Computed values

Crystal & Space group & Functional & Result \\
\hline
C10H15NO2S & P21 & hybrid DFT (HSE06) & computed direct gap E$_g$^dir 6.16 eV; computed band gap with SOC 6.14 eV \\
Rb2Ag2USe4 & C2/m & r²SCAN+rVV10 & computed direct gap E$_g$^dir 0.76 eV \\